Calculated properties

formula & symmetry & theory & result \\
\hline
tetragonal Sr$_{2}$Zn$_{3}$In$_{4}$Ga & P-4m2, #115 & r2SCAN meta-GGA & Zn 3d orbital occupancy per atom 10; DOS-weighted average of E − E$_{F}$ over occupied Zn 3d states -7.52 eV; In 5s orbital occupancy per atom 1.4; DOS-weighted average of E − E$_{F}$ over occupied In 5s states -5.66 eV; In 5p orbital occupancy per atom 2.8; DOS-weighted average of E − E$_{F}$ over occupied In 5p states -2.55 eV \\
rhombohedral CuAsO$_{3}$ & R-3, #148 & r2SCAN meta-GGA & O 2p orbital occupancy per atom 4.8; DOS-weighted average of E − E$_{F}$ over occupied O 2p states -5.75 eV \\
orthorhombic Sc$_{4}$ZrIn & Pmmm, #47 & r2SCAN meta-GGA & Sc 3d orbital occupancy per atom 1.8; DOS-weighted average of E − E$_{F}$ over occupied Sc 3d states -1.00 eV; Zr 4d orbital occupancy per atom 3.3; DOS-weighted average of E − E$_{F}$ over occupied Zr 4d states -1.03 eV; In 5s orbital occupancy per atom 1.2; DOS-weighted average of E − E$_{F}$ over occupied In 5s states -5.71 eV \\
monoclinic Y$_{6}$ScIn$_{2}$ & C2/m, #12 & r2SCAN meta-GGA & Y 4d orbital occupancy per atom 2.0; DOS-weighted average of E − E$_{F}$ over occupied Y 4d states -1.10 eV; Sc 3d orbital occupancy per atom 1.7; DOS-weighted average of E − E$_{F}$ over occupied Sc 3d states -1.09 eV; In 5s orbital occupancy per atom 1.2; DOS-weighted average of E − E$_{F}$ over occupied In 5s states -5.72 eV \\
triclinic C$_{4}$H$_{13}$NO$_{6}$P$_{2}$Zn & P-1, #2 & r2SCAN+rVV10 & N 2p orbital occupancy per atom 4.2; VBM-referenced center of mass of the occupied N 2p partial DOS -7.03 eV; H 1s orbital occupancy per atom 0.6; VBM-referenced center of mass of the occupied H 1s partial DOS -5.15 eV; Zn 3d orbital occupancy per atom 9.9; VBM-referenced center of mass of the occupied Zn 3d partial DOS -3.82 eV \\
Y3N2S & P63/mmc & r2SCAN meta-GGA & Y 4d orbital occupancy per atom 1.6; DOS-weighted average of E − E$_{F}$ over occupied Y 4d states -3.63 eV; N 2p orbital occupancy per atom 4.2; DOS-weighted average of E − E$_{F}$ over occupied N 2p states -3.76 eV; S 3p orbital occupancy per atom 4.7; DOS-weighted average of E − E$_{F}$ over occupied S 3p states -4.72 eV \\
RbKCeBr6 & P-31c & r2SCAN+rVV10 & Rb 4p orbital occupancy per atom 6.0; VBM-referenced center of mass of the occupied Rb 4p partial DOS -8.91 eV; K 3p orbital occupancy per atom 6.0; VBM-referenced center of mass of the occupied K 3p partial DOS -11.60 eV; Ce 5d orbital occupancy per atom 2.0; Ce 4f orbital occupancy per atom 1.0 \\
tetragonal Zr$_{3}$Ru$_{2}$Rh & P4/mmm, #123 & r2SCAN meta-GGA & Zr 4d orbital occupancy per atom 2.9; DOS-weighted average of E − E$_{F}$ over occupied Zr 4d states -3.14 eV; Ru 4d orbital occupancy per atom 7.4; DOS-weighted average of E − E$_{F}$ over occupied Ru 4d states -2.97 eV; Rh 4d orbital occupancy per atom 8.3; DOS-weighted average of E − E$_{F}$ over occupied Rh 4d states -3.37 eV \\
Nb6Mo3Fe & P21/m & r2SCAN meta-GGA & Nb 4d orbital occupancy per atom 4.2; DOS-weighted average of E − E$_{F}$ over occupied Nb 4d states -2.06 eV; Mo 4d orbital occupancy per atom 5.3; DOS-weighted average of E − E$_{F}$ over occupied Mo 4d states -2.07 eV; Fe 3d orbital occupancy per atom 6.7; DOS-weighted average of E − E$_{F}$ over occupied Fe 3d states -2.25 eV \\
Y2GaSn2 & C2/m & r2SCAN meta-GGA & Y 4d orbital occupancy per atom 2.1; DOS-weighted average of E − E$_{F}$ over occupied Y 4d states -2.14 eV; Ga 4s orbital occupancy per atom 1.1; DOS-weighted average of E − E$_{F}$ over occupied Ga 4s states -7.07 eV; Ga 4p orbital occupancy per atom 2.2; DOS-weighted average of E − E$_{F}$ over occupied Ga 4p states -3.44 eV \\
orthorhombic La$_{8}$MgNi$_{2}$Al & Imm2, #44 & r2SCAN meta-GGA & Al 3p orbital occupancy per atom 2.3; DOS-weighted average of E − E$_{F}$ over occupied Al 3p states -1.67 eV \\
monoclinic Pb$_{4}$TiO$_{6}$ & Cc, #9 & r2SCAN meta-GGA & O 2p orbital occupancy per atom 4.9; VBM-referenced center of mass of the occupied O 2p partial DOS -2.37 eV \\
MgZr(PO4)2·4H2O & P-1 & r2SCAN meta-GGA & O 2p orbital occupancy per atom 5.1; VBM-referenced center of mass of the occupied O 2p partial DOS -2.91 eV \\
triclinic RbFe$_{2}$SnBr$_{8}$ & P1, #1 & r2SCAN+U+rVV10 & Rb 4p orbital occupancy per atom 6.0; VBM-referenced center of mass of the occupied Rb 4p partial DOS -9.75 eV; Fe 3d orbital occupancy per atom 6.1; VBM-referenced center of mass of the occupied Fe 3d partial DOS -4.80 eV; Sn 5s orbital occupancy per atom 1.9; VBM-referenced center of mass of the occupied Sn 5s partial DOS -4.99 eV \\
tetragonal RhCuIn$_{2}$ & P4/mmm, #123 & r2SCAN meta-GGA & Rh 4d orbital occupancy per atom 8.6; DOS-weighted average of E − E$_{F}$ over occupied Rh 4d states -2.41 eV; Cu 3d orbital occupancy per atom 9.7; DOS-weighted average of E − E$_{F}$ over occupied Cu 3d states -3.47 eV; In 5s orbital occupancy per atom 1.0; DOS-weighted average of E − E$_{F}$ over occupied In 5s states -6.85 eV \\
Sc2In3UTe6 & C2/m & r2SCAN+rVV10 & Sc 3d orbital occupancy per atom 1.7; DOS-weighted average of E − E$_{F}$ over occupied Sc 3d states -3.03 eV; In 5s orbital occupancy per atom 1.9; DOS-weighted average of E − E$_{F}$ over occupied In 5s states -4.33 eV; In 5p orbital occupancy per atom 1.1; U 6d orbital occupancy per atom 2.2 \\
triclinic C$_{16}$H$_{12}$BrNO & P-1, #2 & r2SCAN+rVV10 & C 2p orbital occupancy per atom 2.8; VBM-referenced center of mass of the occupied C 2p partial DOS -5.18 eV; H 1s orbital occupancy per atom 0.7; VBM-referenced center of mass of the occupied H 1s partial DOS -6.16 eV; O 2p orbital occupancy per atom 4.7; VBM-referenced center of mass of the occupied O 2p partial DOS -3.38 eV \\
SrAu3Sn2 & C2/m & r2SCAN meta-GGA & Au 5d orbital occupancy per atom 9.7; DOS-weighted average of E − E$_{F}$ over occupied Au 5d states -4.82 eV; Sn 5s orbital occupancy per atom 1.7; DOS-weighted average of E − E$_{F}$ over occupied Sn 5s states -7.47 eV; Sn 5p orbital occupancy per atom 3.1; DOS-weighted average of E − E$_{F}$ over occupied Sn 5p states -3.25 eV \\
tetragonal La$_{2}$MgO$_{2}$Se$_{2}$ & P-4m2, #115 & r2SCAN meta-GGA & La 5d orbital occupancy per atom 1.3; VBM-referenced center of mass of the occupied La 5d partial DOS -2.81 eV; La 4f orbital occupancy per atom 0.2; VBM-referenced center of mass of the occupied La 4f partial DOS -1.98 eV; O 2p orbital occupancy per atom 4.7; VBM-referenced center of mass of the occupied O 2p partial DOS -2.53 eV \\
orthorhombic Pt$_{2}$TiSn & Cmcm, #63 & r2SCAN meta-GGA & Pt 5d orbital occupancy per atom 9.0; DOS-weighted average of E − E$_{F}$ over occupied Pt 5d states -3.94 eV; Ti 3d orbital occupancy per atom 2.7; DOS-weighted average of E − E$_{F}$ over occupied Ti 3d states -2.74 eV; Sn 5s orbital occupancy per atom 1.5; DOS-weighted average of E − E$_{F}$ over occupied Sn 5s states -7.82 eV \\
monoclinic K$_{2}$CaCoF$_{6}$ & P2/m, #10 & r2SCAN+U & K 3p orbital occupancy per atom 6.0; VBM-referenced center of mass of the occupied K 3p partial DOS -12.41 eV; Co 3d orbital occupancy per atom 7.1; VBM-referenced center of mass of the occupied Co 3d partial DOS -2.10 eV; F 2p orbital occupancy per atom 5.8; VBM-referenced center of mass of the occupied F 2p partial DOS -3.64 eV \\
monoclinic BaPd$_{3}$Te$_{2}$ & C2/m, #12 & r2SCAN meta-GGA & Ba 5p orbital occupancy per atom 6.0; DOS-weighted average of E − E$_{F}$ over occupied Ba 5p states -13.89 eV; Pd 4d orbital occupancy per atom 9.4; DOS-weighted average of E − E$_{F}$ over occupied Pd 4d states -2.59 eV; Te 5s orbital occupancy per atom 1.7; DOS-weighted average of E − E$_{F}$ over occupied Te 5s states -12.01 eV \\
triclinic Ba$_{8}$Bi$_{6}$O$_{21}$ & P-1, #2 & r2SCAN meta-GGA & Ba 5p orbital occupancy per atom 5.9; DOS-weighted average of E − E$_{F}$ over occupied Ba 5p states -11.75 eV; Bi 6s orbital occupancy per atom 1.2; DOS-weighted average of E − E$_{F}$ over occupied Bi 6s states -9.14 eV; Bi 6p orbital occupancy per atom 1.2; DOS-weighted average of E − E$_{F}$ over occupied Bi 6p states -4.57 eV \\
orthorhombic LiAgUTe$_{3}$ & Cmcm, #63 & r2SCAN+rVV10 & Ag 4d orbital occupancy per atom 9.8; VBM-referenced center of mass of the occupied Ag 4d partial DOS -4.51 eV; U 6d orbital occupancy per atom 2.5; U 5f orbital occupancy per atom 3.0; VBM-referenced center of mass of the occupied U 5f partial DOS -0.52 eV; Te 5s orbital occupancy per atom 1.7 \\
monoclinic Sr$_{2}$NiRhO$_{5}$ & Cc, #9 & r2SCAN+U & Ni 3d orbital occupancy per atom 8.1; VBM-referenced center of mass of the occupied Ni 3d partial DOS -3.76 eV; Rh 4d orbital occupancy per atom 7.1; VBM-referenced center of mass of the occupied Rh 4d partial DOS -2.98 eV; O 2p orbital occupancy per atom 5.1; VBM-referenced center of mass of the occupied O 2p partial DOS -2.97 eV \\
rhombohedral Y$_{3}$Ir$_{8}$In & R3m, #160 & r2SCAN meta-GGA & In 5p orbital occupancy per atom 2.0; DOS-weighted average of E − E$_{F}$ over occupied In 5p states -4.10 eV \\
LaGaF6 & Fm-3m & r2SCAN meta-GGA & Ga 4p orbital occupancy per atom 0.5; VBM-referenced center of mass of the occupied Ga 4p partial DOS -2.60 eV; F 2p orbital occupancy per atom 5.5; VBM-referenced center of mass of the occupied F 2p partial DOS -1.04 eV \\
monoclinic Cu$_{2}$Co$_{3}$Mn$_{3}$O$_{16}$ & Cm, #8 & r2SCAN+U & O 2p orbital occupancy per atom 4.8; VBM-referenced center of mass of the occupied O 2p partial DOS -3.00 eV \\
cubic MgNiCuGa & F-43m, #216 & r2SCAN meta-GGA & Ga 4p orbital occupancy per atom 3.1; DOS-weighted average of E − E$_{F}$ over occupied Ga 4p states -3.57 eV \\
orthorhombic Ca$_{3}$NbAs$_{3}$O & Pnma, #62 & r2SCAN meta-GGA & O 2p orbital occupancy per atom 5.0; VBM-referenced center of mass of the occupied O 2p partial DOS -4.75 eV \\
orthorhombic Sc$_{2}$PtSi$_{2}$ & Immm, #71 & r2SCAN meta-GGA & Sc 3d orbital occupancy per atom 1.9; DOS-weighted average of E − E$_{F}$ over occupied Sc 3d states -1.92 eV; Pt 5d orbital occupancy per atom 8.9; DOS-weighted average of E − E$_{F}$ over occupied Pt 5d states -4.45 eV; Si 3p orbital occupancy per atom 3.1; DOS-weighted average of E − E$_{F}$ over occupied Si 3p states -3.73 eV \\
La2Pt8As & Amm2 & r2SCAN meta-GGA & La 5d orbital occupancy per atom 2.0; DOS-weighted average of E − E$_{F}$ over occupied La 5d states -3.38 eV; La 4f orbital occupancy per atom 0.2; DOS-weighted average of E − E$_{F}$ over occupied La 4f states -2.33 eV; Pt 5d orbital occupancy per atom 8.9; DOS-weighted average of E − E$_{F}$ over occupied Pt 5d states -3.44 eV \\